DFT (PBEsol) predicts that Cu substituting for Ni (site 3 of 3) in NbNi7 (space group P-6m2) (1 in 21) has a substitution energy of 0.26 eV.
HSE06 hybrid DFT predicts that Y substituting for Hf (10-fold site) in Hf2PtGa2 (space group C2/m) (1 in 12) has a substitution energy of -0.21 eV.
HSE06 hybrid DFT gives substitutional Ca on the Mg site (CaMg) in B8 MgTe (1 out of 24) (remark: doubtful: it includes the strain energy of another functional's geometry) a substitution energy of -1.42 eV.
r2SCAN+rVV10 predicts that substitutional Cl on the S site (ClS) (next to 1 Bi and 2 In) in Bi₂InS₄I (space group C2/m, No. 12) (1 out of 24) (remark: doubtful: it includes the strain energy of another functional's geometry) has a substitution energy of 0.18 eV.
DFT (PBEsol) predicts that substitutional Cs on the Rb site (CsRb) (7-fold site) in Rb₂LiAsO₄ (space group P2₁, No. 4) (1 out of 8) (remark: doubtful: it relaxed to a cell whose proportions differ from the given one's by over 8%) has a substitution energy of 0.00 eV.
r2SCAN meta-GGA gives Zn substituting for Ga (site 5 of 5) in Ga5AlN3As3 (space group P3m1) (1 in 15) a substitution energy of 0.11 eV.
HSE06 hybrid DFT predicts that substitutional Zr on the Pt site (ZrPt) in Sn₃PtS₃Se₅ (space group P3m1, No. 156) (1 out of 4) (remark: doubtful: it includes the strain energy of another functional's geometry) has a substitution energy of -2.92 eV.
SevenNet-l3i5 (machine-learned potential) gives substitutional Cr on the Mn site (CrMn) in Sc₂TiMnSi₂ (scandium titanium manganese silicide) (space group P4̄m2, No. 115) (1 out of 4) a substitution energy of 0.14 eV.
DFT (PBEsol) predicts that substitutional Ni on the C site (NiC) in Ag₂CO₃ (space group P2₁/m, No. 11) (1 out of 6) has a substitution energy of 4.12 eV.
r2SCAN meta-GGA predicts that substitutional Au on the Ru site (AuRu) in LaRuSi₂ (lanthanum ruthenium silicide) (space group P2₁/m, No. 11) (1 out of 8) has a substitution energy of 1.01 eV.
vdW-DF2 predicts that substitutional Pt on the Ni site (PtNi) (site 1 of 4) in ordered TiNiGe₀.₇₅Si₁.₂₅ (space group Pm, No. 6) (1 out of 8) (remark: doubtful: it includes the strain energy of another functional's geometry) has a substitution energy of -0.44 eV.
PET-MAD-S 1.6 (machine-learned potential) gives substitutional Si on the Ge site (SiGe) in Sr₂Au₄Al₃Ge (strontium gold aluminum germanide) (space group P4̄m2, No. 115) (1 out of 4) a substitution energy of 0.03 eV.
DFT-LDA gives Fe substituting for In (site 4 of 4) in In2BAs3 (space group P3m1) (1 in 16) (remark: doubtful: it includes the strain energy of another functional's geometry) a substitution energy of 0.86 eV.
DFT (PBEsol) gives substitutional In on the Sc site (InSc) in Sc₂Zr₃N₄ (scandium zirconium nitride) (space group P3̄m1, No. 164) (1 out of 8) a substitution energy of 5.73 eV.
r2SCAN meta-GGA predicts that substitutional Se on the O site (SeO) (site 2 of 3) in RbSO₂H (space group C2/m, No. 12) (1 out of 16) has a substitution energy of 3.73 eV.
HSE06 hybrid DFT predicts that substitutional In on the Al site (In_Al) in intermetallic V₆AlSn (space group Pm3̄, No. 200) (1 out of 4) has a substitution energy of 0.43 eV.
r2SCAN meta-GGA predicts that substitutional Al on the Zn site (AlZn) (site 3 of 3) in ordered Mg₀.₃₇₅Cd₀.₂₅Zn₀.₃₇₅O (space group Pm, No. 6) (1 out of 6) has a substitution energy of -3.37 eV.
PET-MAD-S 1.6 (machine-learned potential) predicts that substitutional In on the Pd site (InPd) in L11 PdAg (1 out of 16) has a substitution energy of -1.26 eV.
optB88-vdW gives substitutional I on the Se site (ISe) in CdSe (cadmium selenide) (space group Fm3̄m, No. 225) (1 out of 16) (remark: doubtful: it includes the strain energy of another functional's geometry) a substitution energy of -0.46 eV.
r2SCAN meta-GGA predicts that substitutional Pd on the Hf site (PdHf) in 1T-HfTe₂ (1 out of 9) (remark: doubtful: it includes the strain energy of another functional's geometry) has a substitution energy of 2.69 eV.
DFT (PBEsol) gives substitutional Cd on the Au site (CdAu) in intermetallic Sr₃Pt₇Au₂ (space group C2/m, No. 12) (1 out of 6) a substitution energy of -0.13 eV.
r2SCAN meta-GGA predicts that Tl substituting for Al (site 1 of 5) in InGa2Al5As8 (space group Cm) (1 in 10) has a substitution energy of 1.56 eV.
HSE06 hybrid DFT predicts that Ga substituting for Si in Sr3Pd7Si2 (space group C2/m) (1 in 6) (remark: doubtful: it includes the strain energy of another functional's geometry) has a substitution energy of 0.17 eV.
HSE06 hybrid DFT gives substitutional vanadium on the W site (14-fold site) in intermetallic Ta₃W₄Cr (space group P4/mmm, No. 123) (1 out of 16) a substitution energy of 0.08 eV.